DFT results

According to HSE06, trigonal Ca(SCN)2·4H2O (P3221) has a high-frequency dielectric constant ε_∞ of 2.62, a real part of the refractive index of 1.62, a Δn of 0.007, a below-bandgap Fresnel reflectance of 0.056 and an optical polarizability of 18.5 Å³ per formula unit.
According to r2SCAN+U and HSE06, NiRh2O4 (I41/amd) has a high-frequency dielectric constant ε_∞ of 6.20, an ionic permittivity of 4.12, a real part of the refractive index of 2.49, a Δn of 0.004, a below-bandgap Fresnel reflectance of 0.182 and an optical polarizability of 11.7 Å³ per formula unit.
According to HSE06, triclinic Al2 Mg1 Se3 Te1 (P1) has a high-frequency dielectric constant ε_∞ of 5.32, a real part of the refractive index of 2.31, a Δn of 0.039, a below-bandgap Fresnel reflectance of 0.156 and an optical polarizability of 26.5 Å³ per formula unit.
According to HSE06, hexagonal Cu1 Dy3 S7 Si1 (P63) has a high-frequency dielectric constant ε_∞ of 6.52, a real part of the refractive index of 2.55, a Δn of 0.049, a below-bandgap Fresnel reflectance of 0.191 and an optical polarizability of 37.1 Å³ per formula unit.